formula  symmetry  system  method  result
Hf2ZrSeS5  -  nanosheet  PBEsol  E_vac − E_CBM 5.23 eV
Mn2Fe3  Fmmm  (001) surface, 9.9 Å film  PBEsol  work function Φ 5.04 eV